Calculated properties

| compound | space group | system | functional | remark | result |
|---|---|---|---|---|---|
| amorphous indium gallium oxide with an atomic In:Ga ratio of 1:5 | - | O atom (bonded to 1 In and 2 Ga at 1.86 to 2.18 Å), defect-free, melt-quenched sample 8 | r²SCAN | such values missed their lab check; a learned potential made the glass | C_Q(¹⁷O) 5.98 MHz; EFG asymmetry parameter η 0.29 |
| Si(001)–Si3N4 interface | - | N atom (bonded to 3 Si at 1.72 to 1.94 Å; 2.5 Å from the defect's centre; 0.8 Å into the amorphous Si3N4 from the interface) at interstitial H (charge -1; 1.0 Å into the Si from the interface) in a stack | PBEsol ΔSCF on HSE06 geometries | atoms' shifts narrowly missed their lab check; one small model of the interface | N 1s binding energy shift relative to the average inside the defect-free amorphous Si3N4 -1.30 eV; initial-state component of the N 1s binding-energy shift, referenced to the average peak position inside the pristine a-Si3N4 -0.57 eV; screening contribution to the N 1s binding-energy shift with respect to the average inside the a-Si3N4 without the defect -0.73 eV |
| InP | - | Ta_In center, spin-polarized, total moment 1 μB at charge state +1 and 2 μB at charge state 0 | HSE06 + one-dimensional multiphonon theory | other routes probably dominate; depends on where the coupling is taken; such values missed their lab check badly, and real capture can be far faster | electron capture cross-section σ_n at 300 K via direct multiphonon emission, defect charge q = +1 before capture 2.4e-20 cm²; electron capture cross-section σ_n at 150 K via direct multiphonon emission, defect charge q = +1 before capture 7e-21 cm²; electron capture cross-section σ_n at 450 K via direct multiphonon emission, defect charge q = +1 before capture 5.6e-20 cm²; electron capture coefficient C_n at 300 K by direct multiphonon capture, initial charge state +1 1e-12 cm³/s; apparent activation energy for thermally activated electron capture, from σ_n(T) near 300 K, capture at charge +1 0.05 eV |
| polar orthorhombic (Pca21) ZrO2 with In on 6.25% of the cation sites and compensating vacancies on 1.56% of the O sites | - | clamped to the polar phase's (111) plane at 0% biaxial strain, in its own lowest orientation, one quasi-random Zr30In2O63 cell | PBEsol | not checked against measurements | smallest pseudocubic lattice constant 5.059 Å; second-longest pseudocubic lattice parameter 5.085 Å; longest pseudocubic lattice parameter 5.265 Å |
| (CH3)3CNH2* → CH3C(CH2)(CH3)NH2* + H*, Ir(111), 2.5 Me-amd nm⁻² precoverage | - | 1.61 nm² cell, Me-amd: N,N'-dimethylacetamidinate | r2SCAN+rVV10//rev-vdW-DF2 | the same calculation in rev-vdW-DF2 missed its lab check on clean surfaces' barriers | barrier height from the adsorbed reactant to the transition state 0.72 eV |
| cubic diamond (C) | - | Ag_C center, charge -1, spin 1, about C3v symmetry, nucleus: C with 4 C at 1.54 to 1.56 Å, 2.97 Å from the atom with the most spin, mean of 3 alike | r2SCAN on HSE06 geometries | in a test radical the isotropic part was over 25% off the all-electron value | A_iso(¹³C) 5.65 MHz; dipolar ¹³C hyperfine coupling constant T (A∥ = a_iso + 2T) -0.52 MHz |
| AlOs | Pm-3m, cubic | Ti diffusion by exchange with a vacancy, at an Al lattice site with a paired Al vacancy, rich limits bounded by the pure elements or by spontaneously forming vacancies, no competing compounds included | optB86b-vdW on r2SCAN geometries | the same calculation in r2SCAN missed its lab check; diffusion in real samples may be far faster | diffusion activation energy at the equilibrium vacancy concentration under Os-rich conditions 6.44 eV; diffusion activation energy at the equilibrium vacancy concentration under Al-rich conditions 7.18 eV |
| I-covered Au(100) at a coverage of 5.9 I atoms/nm², starting from the clean surface | - | removal of one surface atom as AuI(g), 1.34 nm² surface cell | rev-vdW-DF2//r2SCAN+rVV10 | not checked against measurements; an upper bound | energy cost of removal at the easiest site found, with any ligands abstracted from the surface 3.10 eV |
| Si-H cleavage, Si(CH3)3-H cluster for H-rich SiC or SiCO, OH⁻, aqueous | - | microsolvated by 3 extra waters, 1 mol/L etchant, associative route | PBE0-D3(BJ)/SMD//B3LYP-D4 | this method missed its lab check; the change with temperature is unreliable | log10 of the reaction rate per bond in 1/s from the Eyring equation at 80 °C with 1 M etchant -1.1 |
| an extra Ru atom in amorphous Sc2O3 | - | charge -1, mean over cells' lowest sites | r²SCAN | a learned potential made the glass | Bader charge on the Ru atom -0.23 e; net spin magnetization 1 Bohr magnetons |
| Co_i in amorphous TeO2 | - | -1 charge state, Fermi level at the middle of the gap, averaged over supercells using the most stable site in each | HSE06 on r2SCAN geometries | not checked against measurements; a learned potential made the glass; charge or spin leaves the guest in some cells; an electronic state is unsure | formation energy with μ_Co set to the energy of an isolated Co atom -2.96 eV |
| bare (001) surface of monoclinic WO3 | - | etch step Br2(g) → Br (on 1 O) + Br (on 1 W) (Br2 breaking its Br-Br bond), 1.08 nm² surface cell | r2SCAN+rVV10 | - | Br···Br separation in the transition state, a bond that is broken 3.07 Å; ω_imag at the TS, lower bound on its absolute value 97 cm^-1 |
| bare Si(001) slab with the (2×1) reconstruction | - | band of the Ge-H stretch of GeH3 bonded to Si (the higher in wavenumber of 2 such; one mode per cell) at the reacting site after the step GeH4(g) → GeH3* + H* (at the two atoms of one dimer (bare Si and bare Sn)), cell area 2.4 nm² | rev-vdW-DF2 | the product may have lower forms | mean internuclear distance r of the bonds taking part in the stretch 1.541 Å |
| A-La2O3 | - | Si_La-Y_La pair, charge +1, atom: Si with 4 O at 1.64 to 1.68 Å, part of the defect | HSE06 ΔSCF on r2SCAN geometries | such values missed their lab check; the frozen core may make Si's shifts 10 to 20% too large | Si 2p BE shift referenced to the silicon-on-lanthanum defect with charge +1 -0.04 eV |
| silver adatom on tungsten (211) | - | - | RPBE | the same calculation in r2SCAN+rVV10 missed its lab check on barriers | activation energy for adatom hopping along the easiest direction 0.208 eV; ΔE_hop, second easiest direction 0.455 eV |
| gas-phase protolysis Ru(MeCp)2 + HCOOH → Ru(HCOO)(MeCp) + MeCpH | - | MeCpH: 1-methylcyclopentadiene | r2SCAN-D4//ωB97X-D3(BJ) | the same calculation in ωB97M-V missed its lab check on transition metals' reaction enthalpies | enthalpy change of the reaction at 298 K 184.8 kJ/mol |
| pristine monoclinic HfO2(-111) | - | N atom (bonded to 2 C and Zr; one of 2 alike) of intact adsorbed Zr(NMe2)4, surface concentration Γ = 0.76 nm⁻² | HSE06 ΔSCF on r2SCAN+rVV10 geometries | its lab check passed, but had no case like this | BE(N 1s) relative to E_vac of the surface prior to adsorption (single-line experimental calibration) 402.42 eV |
| TiSi2 | Cmcm | Au on Si's site, the lowest of the inequivalent sites | PBEsol on r2SCAN geometries | not checked against measurements | solution energy of Au relative to bulk Au and bulk Si 0.32 eV |
| beta-Ga2O3 | C2/m, monoclinic | S_O center, 3-fold Ga-coordinated O site, mean distance 1.91 Å, total magnetic moment 1 μB for q = +1 and 0 μB for q = 0 | r²SCAN | one charge is never the lowest (negative U); the host also self-traps holes; from an extrapolated curve; such barriers missed their lab check, and real ones can be far lower | classical hole-capture energy barrier from the crossing of the configuration-coordinate curves, initial charge 0 0.04 eV; Marcus barrier height for hole trapping at the defect with charge 0 0.05 eV |
| WSSe bilayer on the AbA BcB-to-AbA CaC sliding path, upper layer Se-W-S and lower layer S-W-Se (bottom to top) | - | ε_biaxial = -2%, registry given bottom first, anions in caps | LDA | not checked against measurements | lattice parameter fixed to that of the isolated monolayer at the same strain 3.127 Å; change in the electrostatic potential jump, upper minus lower vacuum 76.8 mV; half the magnitude of the change in 2D out-of-plane polarization on switching 0.340 pC/m; energy barrier for interlayer sliding 14.42 meV per unit cell; interlayer sliding barrier per unit area 1.703 meV Å⁻²; maximum interlayer shear stress 483 MPa |
| GaInO4Zn | P2/m, monoclinic | W_In-O_i pair, cations ordered, In site, first shell of 6 O with mean distance 2.19 Å, m_tot = 0 μB at q = +3 and 1 μB at q = +2, metastable (not lowest-energy) state at q = +2 | r²SCAN | one charge is never the lowest (negative U); such barriers missed their lab check, and real ones can be far lower | height of the crossing point above the initial-state minimum in the configuration coordinate diagram, electron capture at q = +3 0.06 eV; classical hole-capture energy barrier from the crossing of the configuration-coordinate curves, initial charge +2 0.11 eV |
| Mn impurity at the fcc Rh Σ9 (114)[1-10] symmetric tilt GB | - | on Rh sites, solute coverage 0.82 atoms/nm² | r²SCAN | - | minimum Mn-Rh distance 2.67 Å; q_Bader(Mn solute) 0.94 e; increase in normal expansion over the pure, solute-free grain boundary 0.01 Å; m_Mn, magnetic moment of the Mn solute 4.00 Bohr magnetons |
| α-quartz O2Si | - | Ga_Si-K_i pair, charge +1, spin 1/2, about C1 symmetry, nucleus: Ga with 4 O at 1.75 to 1.93 Å, part of the defect, 1.93 Å from the atom with the most spin | HSE06 | HSE06, which gave the structure, may spread the hole too far | e²qQ/h for ⁶⁹Ga 52.9 MHz; EFG asymmetry parameter η 0.72; net spin within the atom's Voronoi cell -0.011 electrons; s contribution to the site's PAW-sphere spin magnetisation -0.005 electrons; local p-channel spin population (PAW-sphere projection) -0.011 electrons |
| (0001)-oriented wurtzite-type Ga0.67Sc0.33N between Ti-terminated TiB2(0001) electrodes at zero bias | - | film 8 cation planes thick, ordered alloy with zigzag chains of the rarer cation, AlB2-type TiB2 electrodes strained to fit it, single polarization domain | HSE06 band edges on the r2SCAN+rVV10 line-up | this method missed its lab check; the electrode is strained by up to 5.3%; an interface reacted; rough, as the potential in the film isn't linear | electron SBH at the interface on the tail side of the polarization vector 1.21 eV; Φ_n (P pointing toward the interface) 1.56 eV; p-type Schottky barrier with polarisation pointing away from the interface 3.06 eV; hole barrier height for polarization directed toward the interface 2.70 eV |
| amorphous gallium zinc oxide with an atomic Ga:Zn ratio of 1:5 | - | O atom (bonded to 1 Ga and 2 Zn; 3.39 Å from the defect) at an O vacancy holding one H (charge -1; as H on metal; the missing O was bonded to 2 Ga and 1 Zn; nearest metals Ga at 1.4 Å, Ga at 1.6 Å, Zn at 1.7 Å, Zn at 3.2 Å and Zn at 3.3 Å) | r²SCAN | not checked against measurements; a learned potential made the glass; it may ionize in a larger cell; metals trap two of the electrons, and in HSE06 such forms are almost never as stable as charge +1; without the cell's charged background, about 0.2 eV higher per unit of positive charge; with the core hole its sign may differ | O 1s binding energy shift in the initial-state approximation, relative to the O mean in the pristine film -0.50 eV; initial-state ΔBE(O 1s) vs. the same atom without the defect -0.01 eV |
| Y at the coincidence interface of Cu(111) with Ru(0001) | - | one solute atom per 0.72 nm², matched at 13:12 surface cells, rotated by 16.1°, Ru strained by -2.7% and -2.7% | PBEsol | the same calculation in r2SCAN missed its lab check; an idealized interface, with no sites tried inside the Ru; the conductor would break within itself first | free-surface minus interface segregation energy per solute atom (Rice-Wang, negative = embrittling), with the solute on the Ru fracture surface -1.36 eV |
| Ru(0001), with a quarter layer of O in hcp hollows (2×2) | - | band of the symmetric Ru-F stretch of F bonded to two Ru (one mode per cell) at the reacting site after the step WF6 → WF5* + F*, cell area 1.0 nm² | PBEsol | not checked against measurements; the product may have lower forms | infrared intensity per cell for polarization perpendicular to the surface 3.2 km/mol |
| TiN(111) with 1 ML O in the next-layer N positions and H on one third of the O | - | band of the O-H stretch of OH bonded to three Ti (one mode per cell) at the reacting site before the step O-H* + SiMe3(NMe2) → O-SiMe3* + HNMe2, cell area 0.9 nm² | r2SCAN+rVV10 | such values missed their lab check in r2SCAN+rVV10; an idealized termination | harmonic frequency 3777 cm^-1; Morse-estimated fundamental ν_01 3584 cm^-1; harmonic frequency of the deuterated isotopologue (D replacing H) 2750 cm^-1 |
| zinc-blende SZn | - | N_i center, ground-state configuration along the migration path | r²SCAN | a rival form or path lies close; not checked against measurements | min eig(P_ij), elastic dipole tensor, q = -1, E_F − E_VBM = 0 (positive for expansion) 2.3 eV; intermediate principal component of the defect elastic dipole in charge state -1, Fermi energy at the valence-band maximum, positive for a defect that expands the host 4.9 eV; maximum eigenvalue of the elastic dipole tensor P_ij for q = -1 and E_F = E_VBM (positive = expansive) 9.5 eV |
| bare Co(0001) | - | etch step CH3Cl(g) → CH3 (on 3 Co) + Cl (on 3 Co) (CH3Cl breaking its C-Cl bond), 0.84 nm² cell | rev-vdW-DF2//r2SCAN+rVV10 | not checked against measurements; a higher saddle may lie on the way; the saddle covers only a later part of the step; the saddle covers only part of the step; the saddle may be that of another motion | activation barrier in the reverse direction 0.27 eV |
| amorphous gallium zinc oxide with an atomic Ga:Zn ratio of 5:1 | - | Ga atom (bonded to 4 O; 3.27 Å from the defect) at an O vacancy with one H 2.1 Å away (charge -1; as H on metal; the missing O was bonded to 3 Ga; the metals nearest to the vacant site are Ga at 1.5 Å, Ga at 1.7 Å, Ga at 2.5 Å, Ga at 3.5 Å and Zn at 3.5 Å) | HSE06 on r2SCAN geometries | such values missed their lab check; a learned potential made the glass; metals trap two of the electrons | C_Q(⁷¹Ga) 23.7 MHz |
| AlN | - | S_N-Sc_Al pair, charge 0, spin 1/2, about Cs symmetry, nucleus: S with 3 Al at 2.19 Å and 1 Sc at 2.39 Å, part of the defect, 2.39 Å from the atom with the most spin | PBEsol on HSE06 geometries | the isotropic part lacks core polarization | A_iso(³³S) -6.70 MHz; b(³³S) [A∥ = a + 2b] -0.35 MHz |